Compound & Space group & Case & Functional & Result \\
\hline
D022 Al$_3$Ti & I4/mmm & - & DFT (PBEsol) & D(E) averaged from about 0.2 eV below to about 0.2 eV above E$_F$ 0.436 states/eV per atom; average electron speed at the Fermi level 4.599 10⁵ m/s; direction-averaged Drude plasma frequency 4.224 eV; Drude ħω_p (ab-plane component) 4.346 eV; unscreened plasma frequency along c 3.969 eV; (ρλ)_avg over directions 14.47 10⁻¹⁶ Ω m² \\
ordered ZnS$_{0.6}$Se$_{0.4}$ & R3m & +2% uniaxial strain along [1-100], other dimensions held & DFT (PBEsol) & theoretical bandgap energy 1.06 eV \\